{"compound": "monoclinic Sc4BiS2", "space_group": "No. 11", "system": "neutral Bi-on-Sc antisite defect (4-fold site), 28-atom cell, μ_i = μ_i(pure element)", "method": "TM", "remark": "doubtful: it includes the strain energy of another functional's geometry", "formation enthalpy [eV]": 3.11}
{"compound": "orthorhombic Fe2CoNi", "space_group": "No. 47", "system": "(110) surface, 8.1 Å thick", "method": "PBEsol", "net magnetization [μ_B/atom]": 1.87}
{"compound": "tetragonal SrFe2P4", "space_group": "No. 139", "system": "neutral missing Sr atom, 28-site supercell", "method": "HSE06", "mean density of states in a window of roughly ±0.4 eV centred on E_F [states/eV per atom]": 0.401}
{"compound": "SrFe2ZrO6", "space_group": "Pmn21", "system": "(010) surface, 11.0 Å film", "method": "HSE06", "remark": "not the ground state; doubtful: the cells may be in different spin or electronic states, so their differences needn't come from the stated change", "net magnetization [μ_B/atom]": 0.80}
{"compound": "Mg3BN3", "space_group": "P63/m", "system": "neutral B-on-N antisite, 28-atom cell, from the pure elements", "method": "PBEsol", "formation enthalpy [eV]": 5.74}
{"compound": "tetragonal Ba2Ag4InSn3", "space_group": "No. 115", "system": "neutral missing Sn atom (5-fold site), 30-site supercell", "method": "HSEsol", "mean density of states in a window of roughly ±0.4 eV centred on E_F [states/eV per atom]": 0.440}
{"compound": "hexagonal TmPtP", "space_group": "No. 187", "method": "HISS", "mean density of states in a window of roughly ±0.4 eV centred on E_F [states/eV per atom]": 0.973, "degree of spin polarisation around E_F [%]": -69.48, "largest on-site spin moment [μ_B]": 1.222}
{"compound": "Mo10Si5P", "space_group": "C2", "system": "neutral Si vacancy (next to 8 Mo and 2 P), 32-atom cell", "method": "r2SCAN", "mean outward relaxation of the nearest neighbours around the defect [angstrom]": -0.046, "largest atomic shift in the host crystal [angstrom]": 0.189}
{"compound": "Ir2CoPt", "space_group": "P4mm", "system": "(110) surface, 5.7 Å film", "method": "r2SCAN", "remark": "doubtful", "work function Φ [eV]": 5.26}
{"compound": "tetragonal Cs2ZnCl4F", "space_group": "No. 123", "method": "PBEsol", "mean density of states in a window of roughly ±0.4 eV centred on E_F [states/eV per atom]": 1.422}
{"compound": "GaAl3As2PBi", "space_group": "Cm", "method": "PBEsol", "remark": "doubtful: the gap is so narrow that the bands may be crossed or inverted", "calculated band gap [eV]": 0.14}
{"compound": "scheelite-type zirconium orthosilicate", "system": "Sb incorporated on the Si sublattice, substituted fraction x = 1/8", "method": "ωB97X", "calculated highest occupied to lowest unoccupied eigenvalue gap [eV]": 6.070, "M_tot per cell [μ_B]": 1, "largest on-site spin moment [μ_B]": 0.386}